First-principles data

1. H2(ads) → 2 H(ads) on Si-terminated tetragonal WSi2(112), N precoverage 9.6 nm⁻², 1.24 nm² cell: harmonic transition-state theory on rev-vdW-DF2 (remark: this method missed its lab check on clean surfaces' barriers; the layer has a lower arrangement that the search missed; the surface itself rearranges; counts from the reactant's rearranged layer; the top may be too high, as its layer is in a higher form than the reactant's; may include a further rebuilding of the surface) log10 of the reaction probability per collision from the gas (300 °C, if the layer doesn't block it) -11.7
2. the reaction (CH3)3CNH2* → CH3C(CH2)(CH3)NH2* + H* on Mo(110) precovered with 10.7 O per nm², 1.12 nm² cell: harmonic transition-state theory on rev-vdW-DF2 (remark: this method missed its lab check on clean surfaces' barriers; the layer has a lower arrangement that the search missed; the layer rearranges into a higher form than its reference, and a lower one may exist; any barrier to entering the layer is left out; may be too fast, as any rise to the separated fragments isn't counted) log10 of the reaction probability per collision from the gas (300 °C, if the layer doesn't block it) -1.1
3. elementary step HCOOH* ⟶ CHOH* + O* on a Ru(10-15) surface precovered with 2,4-dimethylpentadienyl (C7H11) at 1.2 nm⁻², 1.69 nm² cell, dmpd: 2,4-dimethylpentadienyl: harmonic transition-state theory on optB88-vdW//rev-vdW-DF2 (remark: the same calculation in rev-vdW-DF2 missed its lab check on clean surfaces' barriers; any barrier to entering the layer is left out) log10 of the reaction probability per collision from the gas (300 °C, if the layer doesn't block it) -0.2